Calculated properties

formula; space group; case; method; largest spin moment on one atom [μB]
NaErCl4; P2/c; (001) surface, 6.8 Å film; GGA-PBEsol; 2.815